DFT results

[RPBE//rev-vdW-DF2] NH2 on Mo(110) with preadsorbed ethylbenzene (1.7 molecules/nm²), 1.75 nm² cell, PhEt: ethylbenzene (remark: the same calculation in rev-vdW-DF2 missed its lab check on clean surfaces; the search may have missed a lower arrangement of the layer; the clean surface's cell may differ in width): shift in adsorption energy vs. the clean surface (positive if weaker) = 0.27 eV
[RPBE//rev-vdW-DF2] Ru(PhEt)(chd) adsorbed on Ru(0001) precovered with 7.5 NH per nm², 1.59 nm² cell, PhEt: ethylbenzene, chd: 1,3-cyclohexadiene (remark: the same calculation in rev-vdW-DF2 missed its lab check on clean surfaces; it binds differently on the clean surface): shift in adsorption energy vs. the clean surface (positive if weaker) = -0.04 eV
[r2SCAN+rVV10//rev-vdW-DF2] CH3OH adsorbed on Rh(111) precovered with 1.9 acac per nm², 1.57 nm² cell, acac: acetylacetonate (remark: the same calculation in rev-vdW-DF2 missed its lab check on clean surfaces; the slab's lower magnetic state isn't used; the clean surface's cell may differ in width): shift in adsorption energy vs. the clean surface (positive if weaker) = -0.32 eV